[HSE06 (partly with r2SCAN force constants) + T-matrix and Boltzmann transport] diamond cubic Si in Fd-3m, interstitial C, charge +1, 1 unpaired electron, no free-carrier scattering, 1e20 defects/cm³ (remark: the same calculation in r2SCAN missed its lab check on dopants that give free carriers; leaves out scattering by the defect's spin or reorientation; from a small supercell, whose images affect the defect strongly): phonon thermal conductivity degradation (T = 300 K) = 54 %, defect-induced thermal resistivity at 300 K = 6.7 m K/kW